According to r2SCAN, LaTeF (R-3m) has a calculated band gap Eg of 1.39 eV.
According to GAM, Sr2PbSnO6 (P21/c) has a formation energy of -1.74 eV atom⁻¹.